crystal; space group; case; functional; remark; result
Co₂Pd; P3̄m1; +1.5% uniaxial strain along [0001], other dimensions held; PET-OMat-S (machine-learned potential); -; "strain energy Es 2.879 meV/atom; uniaxial tensile stress (negative in compression) 4.792 GPa"
KLaRu₂O₆; Amm2; +1.5% biaxial strain in the (001) plane; MACE-MPA-0+D3(BJ) (machine-learned potential); without LO-TO splitting; highest-frequency Γ mode without LO–TO splitting 568 1/cm